Formula; Symmetry; Case; Theory; Remark; Result
Au3InGa2C3; #189; -; PET-MAD-S 1.6 (machine-learned potential); -; "Voigt–Reuss–Hill shear modulus 33.65 GPa; E_VRH 92.37 GPa; C11 149.2 GPa; C12 114.9 GPa; C13 54.82 GPa; C33 370.6 GPa"
Mg4SSeTe2; #139; -; LDA; -; conduction-band effective mass 0.24 m₀
lautite (CuAsS); #62; (001)-plane biaxial strain: +2%; LDA; -; "near-Fermi-level density of states (DOS, window half-width ≈ 0.4 eV) 0.121 states/eV per atom; energy difference ΔE with respect to the unstrained lattice 4.465 meV atom⁻¹; average in-plane stress (tensile positive) 1.940 GPa"
Nd2Fe4Al3C3; #63; -; PBE; -; "lattice parameter along the a axis 9.384 Å; b-axis lattice constant 5.414 Å; unit cell dimension c 13.07 Å"
Al2AsSb; P3m1; -; PBE; -; "C13 25.58 GPa; C33 121.6 GPa; C44 27.18 GPa"
Rb2BaMgP2O8; #164; -; PBEsol; -; conduction-band effective mass 0.42 m₀
CrFeSTe; #156; -; PBEsol; doubtful; near-Fermi-level density of states (DOS, window half-width ≈ 0.2 eV) 0.586 states/eV per atom
InGa3N2As2; #6; -; PBE+SOC; -; near-Fermi-level density of states (DOS, window half-width ≈ 0.2 eV) 0.118 states/eV per atom